Computed values

Task: estimate the vdW-DF2 result for TiZnO3 (Cmc21).
Answer: volume 12 Å³ per atom

Task: estimate the N12 result for In2Al3GaAs4P2 (Cm) (at 1 GPa).
Answer: volume 23 Å³ per atom

Q: What does r2SCAN+rVV10+SOC give for Ag2Al2SSe3 (C2)?
A: The volume is 23 Å³ per atom.

Task: estimate the r²SCAN result for AgZnIn (F-43m).
Answer: volume 21 Å³ per atom

Q: What does r²SCAN give for chalcopyrite SnCdAs2 (I-42d) (ε_[110] = +2%, uniaxial)?
A: The volume is 29 Å³ per atom.

Task: estimate the r²SCAN result for Ag3CoC6P6 (P-31m).
Answer: volume 22 Å³ per atom

Q: What does r²SCAN give for Au2BaSiTe3Se (P1)?
A: The volume is 32 Å³ per atom.

Q: What does r2SCAN0 give for Be2CdHgTe4 (I-4)?
A: The volume is 28 Å³ per atom.